First-principles data

SiO<sub>2</sub> (amorphous, 4.1 surface OH per nm²), Ga atom (bonded to 3 Cl, and to O of the surface) of intact adsorbed GaCl3, adsorbate coverage of 0.69 per nm²
functional: HSE06 ΔSCF on r2SCAN+rVV10 geometries
remark: its lab check passed, but had no case like this; one small patch, and a learned potential made the glass; the surface is metastable, as it has a lower form; its calibration, in a metal, may not carry over
binding energy E<sub>b</sub> of the gallium 2p3/2 level with respect to the vacuum level of the surface without adsorbates (calibrated to one measured line): 1124.47 eV

hydroxylated monoclinic HfO2(-111), with 2.3 terminal OH and 2.3 bridging OH per nm², C atom (in C6H16HfN2; bonded to 3 H and N; C-N 1.45 Å) of the adsorbed product of the step O-H* + O-Hf(NEtMe)3* → (O)2Hf(NEtMe)2* + HNEtMe (earlier: Hf(NEtMe)4 binds at O-H and loses NEtMe as HNEtMe), coverage 0.76 per nm²
functional: PBEsol ΔSCF on r2SCAN+rVV10 geometries
remark: not checked against measurements; the product may have lower forms
carbon 1s core-level shift (CLS) from the C site with 3 H and one N as nearest neighbours in an isolated Hf(NEtMe)4 molecule: -0.15 eV

the gas-phase dissociative electron attachment e⁻ + Zr(O)H → ZrO⁻ + H
functional: B2GP-PLYP-D3(BJ)//ωB97X-D3(BJ)
remark: not checked against measurements
thermochemical reaction threshold ΔE(0 K): 1.63 eV

Ba-substituted polar orthorhombic Hf<sub>0.5</sub>Zr<sub>0.5</sub>O<sub>2</sub> with Ba on 3.12% of cation sites and 1.56% of the O sites vacant to compensate it, zero stress, single Zr<sub>16</sub>Hf<sub>15</sub>BaO<sub>63</sub> SQS, homogeneous polarization switching via the tetragonal phase
functional: PBEsol
remark: the same calculation in r2SCAN+rVV10 missed its lab check; real films switch at far lower fields
ideal coercive field from the steepest point of the switching energy profile, forward: 11.4 MV/cm
E<sub>c</sub> (intrinsic, max. path slope, backward): 6.1 MV/cm